First-principles data

* CH$_{3}$CH$_{2}$CH$_{2}$C* → CH$_{3}$CH$_{2}$CHC* + H* on Ir(100): harmonic transition-state theory on rev-vdW-DF2 (remark: this method missed its lab check on barriers) log10 of the rate constant of the forward reaction in s⁻¹ at 200 °C 7.4, log10 of the rate constant of the forward reaction in s⁻¹ at 300 °C 8.4, log10 of the rate constant of the forward reaction in s⁻¹ at 400 °C 9.2, 300 °C reverse rate constant per site at unit coverages, log10(k/s⁻¹) 6.6
* rearranged form of amorphous InGaZnO4 with OH, then modified (OH replaced by Cl: 5.2 per nm²), recoil ejection of GaCl from the surface, kick along the outward normal to the group GaCl as a whole with ligands that it shared with its neighbours, which has 3 Ga-O and 1 Cl-In bonds to the surface and whose Ga lies 3.27 Å below the highest atom, 1.16 nm² cell at 0 K, one trajectory after a recoil of 15.49 eV: r²SCAN molecular dynamics (remark: a learned potential made the glass) vertical displacement of GaCl at 10.3 fs 0.540 angstrom, vertical displacement of GaCl at 20.8 fs 1.04 angstrom, vertical displacement of GaCl at 32.8 fs 1.53 angstrom, vertical displacement of GaCl at 46.3 fs 2.01 angstrom, vertical displacement of GaCl at 61.3 fs 2.50 angstrom, vertical displacement of GaCl at 79.3 fs 3.03 angstrom